Computed values

Crystal  Space group  Theory  Result
TaHfC<sub>2</sub>  P-3m1  DFT-PBEsol  bulk modulus 266 GPa
ZrW2  Fd-3m  DFT-PBEsol  density of states within about 0.2 eV of the Fermi level 0.465 states/eV per atom; Drude plasma energy (mean over directions) 4.710 eV; resistivity times mean free path, ρλ (mean over directions) 14.27 10⁻¹⁶ Ω m²